## Ta2WC3 [I4/mmm], (001) surface, 13.2 Å film
HSE03 results
remark: doubtful
work function Φ: 3.83 eV

## Al5Mn2Sc [I4/mmm], neutral V_Sc, 32-atom cell
PBEsol+DMFT results
maximum PM-phase persistent d-shell moment: 2.680 Bohr magnetons
maximum equal-time d-shell moment: 3.054 Bohr magnetons

## CoInNi2Sb(11-20) surface [P-6m2], 4.1 Å film
SCAN+rVV10 results
remark: doubtful: it includes the strain energy of another functional's geometry
specific surface energy: 1.37 J/m²

## AlGdPd(10-10) surface [P-62m], 6.2 Å film
r²SCAN results
magnetization M: 2.46 Bohr magnetons per atom

## CaGeO3 wollastonite, Fe_Ge (site 3 of 3), 1 in 6
r2SCAN+rVV10 results
total magnetization of the cell: 4 Bohr magnetons
largest on-site spin moment: 2.984 Bohr magnetons

## Hf2MoZn2 [Cmmm]
r2SCAN+SOC results
N(E) within ~0.4 eV of EF: 0.693 states/eV per atom

## SiTe [R-3m], atomically thin sheet, 3 layers
r2SCAN+rVV10 results
mean nearest-neighbour (NN) spacing: 2.672 Å
vertical height h between the lowest and highest atoms: 20.50 Å
average interlayer spacing: 8.006 Å

## F6MnTi(001) surface [Fm-3m], 4.0 Å film
r2SCAN+rVV10 results
largest on-site spin moment: 4.315 Bohr magnetons

## As2O6Ra(10-11) surface [P-31m], 10.4 Å film
HSE06 results
calculated electronic band gap: 4.82 eV

## GeSi3VW [P4mm]
PBEsol results
formation energy per atom: -0.39 eV/atom

## Al9Nb2Ta(110) surface [C2/m], 10.5 Å film
BEEF-vdW results
N(E) within ~0.2 eV of EF: 0.386 states/eV per atom

## Ca3LaMg4(110) surface [P4/mmm], 13.8 Å film
MS0 results
remark: doubtful: it includes the strain energy of another functional's geometry
specific surface energy: 0.64 J/m²

## PtTe5 [Cmmm]
MS-B86bl results
N(E) within ~0.2 eV of EF: 0.262 states/eV per atom

## Ag4Au4Pd [I4/mmm]
vdW-DF-cx results
remark: doubtful: it includes the strain energy of another functional's geometry
formation energy per atom: -0.08 eV/atom

## AlGaN2V12 [R-3]
EV93 results
N(E) within ~0.4 eV of EF: 0.932 states/eV per atom

## β-Cr2N [P-31m]
PBEsol+DMFT results
maximum PM-phase persistent d-shell moment: 0.432 Bohr magnetons
maximum equal-time d-shell moment: 2.039 Bohr magnetons